Calculated properties

We ran r²SCAN on NbNiPd2 [No. 59] and found that its ΔH_f is -0.35 eV atom⁻¹.

When Sc3Ni6Ga2 [No. 229] is calculated with r²SCAN, the Re ε_r at 633 nm wavelength is -15 and the absorptive part ε_2 of the complex permittivity for 633 nm light is 29.

When BiGaSeO6 [No. 163] is calculated with r²SCAN, the C11 is 299 GPa, the C12 is 132 GPa, the C13 is 99.7 GPa, the C33 is 206 GPa, the C44 is 79.8 GPa and the C15 is 31.6 GPa.

When PdZn5 [No. 65] is calculated with r²SCAN, the free-carrier plasma frequency is 8.41 eV, the Fermi-surface rms average of v_F is 12.5 ×10⁵ m/s, the figure of merit ρ_0λ is 9.01 ×10⁻¹⁶ Ω m², the lowest plasma frequency ω_p is 8.09 eV, the ħω_p (max) is 8.84 eV and the ρ × λ (best axis) is 8.50 ×10⁻¹⁶ Ω m².